| Crystal | Space group | Functional | Effective density of valence states at 300 K [per cm³] | Distance to the next valence band of its spin [eV] | Distance to the valence top of the other spin [eV] |
|---|---|---|---|---|---|
| CeS2Cl5 | P1 | r2SCAN+rVV10 | 2.4e+21 | 1.77 | 1.80 |
| Am<sub>2</sub>ZnBaO<sub>5</sub> | I4/mcm | r2SCAN | 8.3e+19 | 0.04 | 1.97 |